monoclinic HfO2 (P21/c), Sn on Hf's site next to interstitial Cu, charge 0, spin 1/2, about C1 symmetry, nucleus: Cu with 3 O at 1.97 to 2.03 Å, 1 Sn at 2.45 Å and 2 Hf at 2.75 Å, part of the defect, 2.45 Å from the atom with the most spin / DFT-HSE06 (remark: transition-metal guests' couplings missed their lab check; this charge is never the stable one; the orbital term is left out, and may be large) / axial ⁶³Cu hyperfine coupling b (A∥ = a + 2b) 33.1 MHz